Calculations on HfTaGa (space group Fmmm) with LDA yield a computed VBM–CBM gap of 0.00 eV. Calculations on SnH$_4$ (space group C2/c, No. 15) (at a pressure of 3 GPa) with DD-RSH-CAM yield a computed VBM–CBM gap of 6.03 eV. With PBE0, we obtain for Sc$_3$AlN$_4$ (space group Pm$\bar{3}$m, No. 221) (at a pressure of 20 GPa) a computed VBM–CBM gap of 1.96 eV. Calculations on K2GaYO4 (space group P2/m) (on the lattice of K2GaInO4) with r²SCAN yield a computed VBM–CBM gap of 3.60 eV. Calculations on CuAu2Zn (space group I-4m2) with r2SCAN+rVV10 yield a computed VBM–CBM gap of 0.00 eV. Calculations on InYScAl (space group F-43m) with HSE06 yield a computed VBM–CBM gap of 0.00 eV. Calculations on wurtzite-kesterite Cu$_2$ZnSiS$_4$ with ωB97X yield a computed VBM–CBM gap of 7.88 eV. Measurements on Cu2ZnSiS4 (wurtz-stannite, Pmn21) find a band gap of 2.99 eV (indirect, E perpendicular to c, extrapolated to 0 K). Calculations on BaTa$_2$O$_6$ (space group P$\bar{3}$1m, No. 162) with HISS yield a computed VBM–CBM gap of 6.75 eV. Experimentally, BaTa2O6 (orthorhombic) has a band gap of 4.1 eV. Calculations on Cd$_4$Al$_3$GaAs$_4$O$_4$ (space group P1, No. 1) (lattice fixed to that of Mg$_4$Al$_3$GaAs$_4$O$_4$) with DD-r2SCANH+SOC yield a computed VBM–CBM gap of 1.63 eV. With r2SCAN+SOC, we obtain for K$_2$MoF$_5$ (space group P4/mmm, No. 123) (remark: not the ground state) a computed VBM–CBM gap of 1.97 eV. Calculations on MgCdSi2Sb4 (space group I-4) with HSE06 yield a computed VBM–CBM gap of 1.28 eV. With PBEsol, we obtain for Cd$_2$HgZnSe$_3$S (space group Pmm2, No. 25) (+2.4% biaxial strain parallel to (001)) a computed VBM–CBM gap of 0.22 eV.